DFT results

S₂Se₄Sn₂Ti (space group #156), -2% axial strain in the [112̄0] direction by PBE+D3(BJ) => mean ε_trans 0.516 %
GeSb₂Se₂Te₂ (space group #160), -1% axial strain in the [112̄0] direction by rev-vdW-DF2 => mean ε_trans 0.350 %
NiO (space group #166), +1% axial strain in the [112̄0] direction by DFT (PBEsol) => mean ε_trans -0.375 %
CaAl2Ge2 (space group P-3m1), +0.8% uniaxial strain along [0001] by DFT (PBE) => mean ε_trans -0.139 %